Calculated properties

harmonic transition-state theory on rev-vdW-DF2 gives the decomposition of CH₃CH₂OH* into CH₃CH₂O* and H* over Rh(111) with MeCp preadsorbed at 1.9 × 10¹⁴ cm⁻² (slab cell with a surface area of 1.57 nm²) (remark: this method missed its lab check on clean surfaces' barriers; any barrier to entering the layer is left out) a log10 of the probability of reaction per impinging gas molecule at 300 °C, provided the layer does not block it of -2.3.
r2SCAN meta-GGA predicts that Sc solute atom in the [001]-tilt Σ5 (210) symmetric grain boundary of bcc Mo (solute coverage of one atom per 0.89 nm²) (remark: this method missed its lab check) has a lowest segregation energy, referenced to a substitutional site in bulk Mo (negative values favour segregation) of -0.61 eV.